Computed values

We ran r2SCAN with semicore states on a Ga atom (bonded to 4 O at 1.81 to 1.92 Å) (the higher in coupling of 2 such) in melt-quenched amorphous InGaZnO₄ (quench rate 3 K/ps) (defect-free, quenched sample 2) (remark: such values missed their lab check; a learned potential made the glass) and found that its gallium-71 quadrupolar coupling C_Q is 29.9 MHz.